DFT results

| formula | space group | case | method | remark | result |
|---|---|---|---|---|---|
| Ca2Pd6Sb | #12 | (110) slab, film thickness 9.7 Å | LDA | - | density of states within about 0.2 eV of the Fermi level 0.472 states/eV per atom |
| MgYAu2 | #123 | - | r²SCAN | - | volume 20.3 Å³/atom |
| Ba2YS3 | - | film, in (10-10) orientation,, ~14 Å thick, indexed on the ordered crystal's axes, outermost Ba replaced by Ca | PBEsol | - | mean distance to the nearest neighbour 2.816 Å; height between the outermost atoms 12.71 Å; distance from a replaced site to the nearest atom of the rest of the film 2.739 Å |
| Mg4ZrAg5 | #123 | (110) slab, film thickness 8.9 Å | r2SCAN+SOC | doubtful | density of states within about 0.2 eV of the Fermi level 0.572 states/eV per atom |
| MoNi3 | #194 | - | r²SCAN | - | energy of formation 0.01 eV/atom |
| titanium trialuminide | #139 | magnesium replacing titanium (Mg_{Ti}) (site 1 of 2), 25% Mg doping | HSE06 | - | density of states within about 0.4 eV of the Fermi level 0.341 states/eV per atom |
| YMn2Si2 | #139 | (100) slab, film thickness 7.7 Å | optB86b-vdW | - | work function 4.37 eV |
| Cu2CdSiSe4 | #39 | - | PET-MAD-S 1.6 (machine-learned potential) | - | elastic Debye temperature 224.5 K |